Al₂AuTh (Cmcm, orthorhombic), (131) surface plane / the study of adsorption in HSE06+D4 (starting from r²SCAN's structures) / adsorption energy E_ads of COOH calculated using HSE06 with the D4 dispersion correction -2.30 eV / HSE06-D4 relative adsorption energy ΔΔE_ads(COOH − HCOO) 1.09 eV / adsorption energy E_ads of HCOO calculated using HSE06 with the D4 dispersion correction -3.40 eV
Cu₄Sr₃Ge₄ (Immm, orthorhombic), (114) surface plane / the study of adsorption in HSE06+D4 (starting from r²SCAN's structures) / adsorption energy E_ads of COOH calculated using HSE06 with the D4 dispersion correction -1.65 eV / HSE06-D4 relative adsorption energy ΔΔE_ads(COOH − HCOO) 1.12 eV / adsorption energy E_ads of HCOO calculated using HSE06 with the D4 dispersion correction -2.77 eV